Calculated properties

| Crystal | Space group | System | Functional | Remark | ⁴⁷Ti isotropic hyperfine coupling constant [MHz] |
|---|---|---|---|---|---|
| MgO (magnesium oxide) | Fm-3m, No. 225 | gallium–titanium complex (Ga(Mg)–Ti(Mg)), charge 0, spin 1/2, about C2v symmetry, nucleus: Ti with 6 O at 2.05 to 2.34 Å, part of the defect and with the most spin | HSE06 | transition-metal guests' couplings missed their lab check; this charge is never the stable one; much of the isotropic part may be the PAW potential's error; the orbital term is left out, and may be large | 35.4 |